Crystal & Space group & Case & Theory & Remark & Result \\
\hline
amorphous multicomponent oxide with In, Ga and Zn cations in a mole ratio of 10:1:1 & - & In atom (bonded to 5 O; 2.57 Å from the defect) at interstitial H (charge +1; as a hydroxyl; nearest metals In at 2.5 Å, In at 2.6 Å, In at 2.6 Å, In at 2.8 Å and In at 3.1 Å) & HSE06 on r2SCAN geometries & such values missed their lab check, which had only other elements; a learned potential made the glass; includes a lasting rearrangement of the glass & quadrupole coupling constant C_Q of ¹¹⁵In 366 MHz \\
amorphous multicomponent oxide with In, Ga and Zn cations in a mole ratio of 1:3:2 & - & Ga atom (bonded to 4 O at 1.81 to 1.88 Å) (the 2nd highest in coupling of 3 such), sample 6, generated by quenching, no defect introduced & r2SCAN with semicore states & such values missed their lab check; a learned potential made the glass & ⁷¹Ga quadrupolar coupling constant C_Q 16.2 MHz \\
solid Mo(C12H10N3)2(NtBu)2 (C12H10N3 has SMILES c1ccc(N=N[N-]c2ccccc2)cc1) & - & P21/c molecular crystal with 4 formula units in the primitive unit cell & rev-vdW-DF2 & - & ρ 1.338 g/cm^3; unique-axis lattice constant 10.474 angstrom \\
amorphous multicomponent oxide with In, Ga and Zn cations in a mole ratio of 2:3:1 & - & nearest metal to an H on metal at interstitial H (charge -1) & r2SCAN ΔSCF & not checked against measurements; a learned potential made the glass; some sites aren't minima in HSE06; some sites include a lasting rearrangement of the glass; most sites probably have a lower form & intersite spread in the chemical shift of the In 3d photoelectron binding energy (1σ, restricted to the 11 sites where that atom is In) 0.34 eV \\
reaction Ir(cod)Cp(g) + 2 chd(g) → Ir(s) + 3 C6H6(g) + 7/2 C2H2(g) + 4 H2(g) & - & chd: 1,3-cyclohexadiene, cod: 1,5-cyclooctadiene & ωB97M-V with measured sublimation enthalpies & this method missed its lab check & heat of reaction at 298 K (ΔH) 6.75 eV \\
anatase-phase TiO$_{2}$ with 1 Ti replaced by Bi and 1 O replaced by F in a cell of 16 formula units & - & lowest-energy configuration found, zero stress, space group P1, axes of the ideal anatase cell with a ≤ b & DFT (LDA) & not checked against measurements; functionals give different space groups; includes local shifts around the defects & polar displacement parallel to a averaged over titanium sites 0.007 angstrom; mean Ti polar displacement ⟨u$_{b}$⟩ 0.004 angstrom; average polar displacement of Ti along c 0.029 angstrom \\
an O vacancy with added H near the interface of amorphous SiO2 on amorphous InGaZnO4 & - & 0.1 Å into the amorphous SiO2 from interface 2 & hybrid DFT (HSE06) & one site in one model; this method missed its lab check & Fermi contact coupling of 115In at the atom carrying the most spin, charge state -2 8063.9 MHz \\
amorphous InGaZnO4 (cooled at 270 K/ps) & - & O atom (neighbours Zn at 1.89 Å (which has 4 O), Zn at 1.94 Å (4 O), Zn at 2.08 Å (5 O), In at 2.11 Å (6 O)), defect-free, quenched sample 7, 1 eV broadening, energy scale calibrated to ZnO's measured peak & r2SCAN with a full core hole & not checked against measurements; a learned potential made the glass & O K-edge XANES peak height (absolute cross section, peak 1 of 4) 0.90 Mb; X-ray absorption cross-section σ at the 2nd of 4 O K-edge peaks 0.79 Mb; σ$_{abs}$ at the 3rd of 4 O K-edge peaks 1.00 Mb; oxygen K-edge X-ray absorption cross section at peak 4 of 4 0.49 Mb \\
the gas-phase protolysis SiH3N(CH3)2 + CH3C(O)OH → SiH2(N(CH3)2)(OC(CH3)(O)) + H2 & - & - & r2SCAN-D4//ωB97X-D3(BJ) & the same calculation in ωB97M-V missed its lab check on activation energies & enthalpy barrier at 298 K with respect to the free reactants on the singlet potential energy surface 53.4 kJ mol⁻¹ \\
amorphous multicomponent oxide with In, Ga and Zn cations in a mole ratio of 1:3:6 & - & Zn atom (bonded to 4 O; 3.27 Å from the defect) at an O vacancy with one H 3.7 Å away (charge -1; as H on metal; the missing O was bonded to 1 Ga and 3 Zn; the metals nearest to the vacant site are Ga at 1.3 Å, Ga at 1.7 Å, Zn at 2.3 Å, Zn at 3.3 Å and Zn at 3.4 Å) & DFT (r2SCAN) & such values missed their lab check; a learned potential made the glass; metals trap two of the electrons, and in HSE06 such forms are almost never as stable as charge +1 & nuclear quadrupole coupling constant C_Q of ⁶⁷Zn -15.8 MHz; EFG asymmetry parameter η 0.49 \\
GaN & - & manganese–vacancy defect pair (Mn$_{Ga}$–Va$_{Ga}$), charge -3, spin 2, about Cs symmetry, nucleus: Ga with 4 N at 1.92 to 1.96 Å, 3.19 Å from the atom with the most spin, mean of 2 alike & PBEsol on HSE06 geometries & may be spin-contaminated; the isotropic part lacks core polarization & ⁶⁹Ga isotropic hyperfine coupling 12.3 MHz; ⁶⁹Ga anisotropic hyperfine parameter b (A∥ = a + 2b) 0.72 MHz \\
AsH$_{3}$ on a Ge(100)-(2×1) slab whose dimers each hold one OH and one H, with all OH on the same side of the row & - & molecular adsorption, coverage 0.78 nm⁻² & RPBE-D3//r2SCAN+rVV10 & not checked against measurements & adsorption energy, negative when adsorption is favourable -0.28 eV \\
MoP & P$\bar{6}$m2 & zirconium on the molybdenum site & DFT (r2SCAN) & not checked against measurements & Zr impurity formation energy, referenced to bulk Zr and bulk Mo -0.74 eV \\
Sn/α-Al$_{2}$O$_{3}$(0001) (single adatom, clean surface) & - & - & r2SCAN+rVV10 & this method missed its lab check on barriers & minimum activation energy for surface diffusion by hopping 0.373 eV \\
rutile TiO$_{2}$ & - & iron on the titanium site, spin magnetic moments of 4 and 5 μB in charge states 0 and -1, respectively & DFT (r2SCAN) & the carrier changes its orbital on the way; depends on the cell's size; from an extrapolated curve; such barriers missed their lab check, and real ones can be far lower & ΔE$_{b}$ for electron capture, q = 0 (classical, from potential energy curves along the configuration coordinate) 0.05 eV \\
an α-In2Se3-type monolayer of Al2Se3 in its polar form & - & the polar form is taken with its fourfold metal below and sixfold above, in an applied vertical field D/ε0, positive upward, atoms held fixed, steps are vacuum above minus below, without the applied field's own drop & DFT (LDA) & not checked against measurements & potential step ΔV under a vertical field of 2 V/nm -215.7 mV \\
parallel MoSi$_{2}$N$_{4}$ bilayer with the top layer sliding from AbBcBbA BcCaCcB to AbBcBbA CaAbAaC stacking & - & layers pressed together at 1 GPa, registry given from bottom to top, anions as capital letters & HSE06-D3(BJ) on r2SCAN+rVV10 geometries & not checked against measurements & electrostatic potential step change (top − bottom, in vacuum) -309.7 mV; half the magnitude of the change in 2D out-of-plane polarization on switching 1.371 pC/m \\
polar orthorhombic (Pca21) HfO2 with La on 6.25% of the cation sites and V on 6.25% of the cation sites & - & stress-free, one quasi-random Hf28La2V2O64 cell & r2SCAN+rVV10 & - & mass density 9.793 g/cm^3; ω$_{eff}$ of the polar phonons 255 cm^-1 \\
Hf$_{2}$Si$_{2}$O$_{5}$N$_{2}$ in non-crystalline form & - & reaction Si-O + H2 → Si-H + H-O of one molecule with one Si-O bond, single reactive Si–O bond (1.61 Å, chosen for low TS energy), attacked Si coordinated to 3 O and 1 N, leaving O coordinated to 1 Si and 1 Hf, making 97° with the bond & PBE0-D3(BJ) on r2SCAN+rVV10 geometries & a learned potential made the glass & computed HOMO–LUMO gap at Γ of the initial molecule-free cell 5.32 eV; computed cell bandgap at the Γ point with the molecule adjacent, prior to reaction 5.24 eV \\
reaction Ni(Me-amd)* + H* → Ni* + HMe-amd* on Al-terminated Ni2Al3(10-11) & - & HMe-amd: N,N'-dimethylacetamidine, Me-amd: N,N'-dimethylacetamidinate & harmonic transition-state theory on RPBE//rev-vdW-DF2 & - & log10 of the forward rate coefficient in s⁻¹ per surface site at 200 °C, for unit coverages of the reactants -8.8; log10 of the forward rate coefficient in s⁻¹ per surface site at 300 °C, for unit coverages of the reactants -5.3; log10 of the forward rate coefficient in s⁻¹ per surface site at 400 °C, for unit coverages of the reactants -2.7; log10 of the reverse rate constant in s⁻¹ at 300 °C, per site at unit coverages 1.1 \\
β-ZrF$_{4}$(100) surface & - & ligand transfer F* + SiHCl(CH3)2 → Cl* + SiHF(CH3)2, which hands Cl to a top Zr atom (originally bonded to 6 F), A = 1.54 nm² per surface cell & RPBE//r2SCAN+rVV10 & not checked against measurements & most strongly bound state energy found, relative to the isolated reactants 0.10 eV; ΔE$_{r}$ from the lowest-energy bound state found to the separated products -0.05 eV \\
a-InGaO (In:Ga = 2:1) & - & Ga atom (bonded to 5 O; 2.91 Å from the defect) at interstitial H (charge -1; as H on metal; nearest metals Ga at 1.8 Å, In at 1.9 Å, Ga at 2.5 Å, Ga at 2.9 Å and Ga at 3.1 Å) & HSE06 on r2SCAN geometries & such values missed their lab check; a learned potential made the glass; usually not the lowest form at this charge & ⁷¹Ga quadrupolar coupling constant C_Q -12.6 MHz \\
a-GaZnO (Ga:Zn = 5:1) & - & O atom (bonded to 2 Ga and 1 Zn; 3.74 Å from the defect) at interstitial H (charge -1; as a hydroxyl; nearest metals Zn at 2.2 Å, Ga at 2.6 Å, Ga at 2.7 Å, Ga at 2.8 Å and Ga at 2.9 Å) & DFT (r2SCAN) & such values missed their lab check; a learned potential made the glass; metals trap two of the electrons; includes a lasting rearrangement of the glass & ¹⁷O quadrupole coupling constant (C_Q) -4.15 MHz; EFG asymmetry parameter η 0.83 \\
acid hydrolysis of the Si–O bond in the SiO$_{2}$ cluster model SiF$_{3}$-OSiH$_{3}$ by aqueous H$_{3}$O⁺ & - & explicit solvation by 4 further H2O, 1 mol dm⁻³ etchant, by an associative mechanism & DLPNO-CCSD(T)/CBS//B3LYP-D4 plus ωB97M-V/SMD solvation & this method missed its lab check; the change with temperature is unreliable; probably too high, as the hydronium must stay beside the bond & log10 k (Eyring, per bond, k in s⁻¹, 80 °C, 1 M etchant) 1.4; log10 k (Eyring, per bond, k in s⁻¹, 160 °C, 1 M etchant) 1.8 \\